DFT results

At the B2GP-PLYP-D3(BJ)//ωB97X-D3(BJ) level, gaseous i-C3F7OCH3 (name: heptafluoroisopropyl methyl ether) (remark: not checked against measurements) shows an adiabatic electron affinity (the anion is in loosely held pieces) of 0.77 eV and an anion vertical detachment energy (the anion is in loosely held pieces) of 5.00 eV.

At the PBE0-D3(BJ) level, the gas-phase reaction SeCl(NMe2) → SeCl + NMe2 (remark: not checked against measurements) shows a bond dissociation enthalpy at 298 K of 224.7 kJ/mol and a reaction entropy at 298 K and 1 bar of 169 J/(mol K).

According to transition-state theory on HSE06-D3(BJ)//r2SCAN+rVV10, the reaction SiCl4(g) → SiCl3* + Cl* (dissociative adsorption) at two neighbouring atoms of a step's edge (bare Si and bare Si) on otherwise H-covered Si(001)-2×1 with unrebonded SB steps (4.73 nm² cell) (remark: r2SCAN+rVV10 missed its lab check on barriers; a spin crossing wasn't calculated) has a log10 of the rate of crossing the barrier in s⁻¹ (from the gas at 1 Torr, per free site, 400 °C) of -0.8, a log10 of the rate of crossing the barrier in s⁻¹ (from the gas at 1 Torr, per free site, 600 °C) of -0.1, a log10 of the rate of crossing the barrier in s⁻¹ (from the gas at 1 Torr, per free site, 800 °C) of 0.4, a log10 of the rate of crossing the barrier in s⁻¹ (from the gas at 1 Torr, per free site, 1000 °C) of 0.8, a log10 of the rate constant of crossing the barrier in s⁻¹ (from the adsorbed state, 400 °C) of 6.3 and a log10 of the rate constant of crossing the barrier in s⁻¹ (from the adsorbed state, 600 °C) of 7.7.

According to DFT-r2SCAN, an O atom (bonded to 4 Zn; 2.31 Å from the defect) at interstitial H (charge +1; as a hydroxyl; nearest metals Zn at 2.3 Å, Zn at 2.4 Å, Zn at 2.5 Å, Zn at 2.7 Å and Zn at 2.7 Å) in amorphous GaZnO_x (Ga/Zn = 1/5) (remark: not checked against measurements; a learned potential made the glass; includes a lasting rearrangement of the glass; without the cell's charged background, about 0.2 eV higher per unit of positive charge; with the core hole its sign may differ) has an initial-state O 1s binding-energy shift (relative to its element's mean in the defect-free film) of -0.27 eV and an initial-state O 1s binding-energy shift (relative to the same atom without the defect) of -0.09 eV.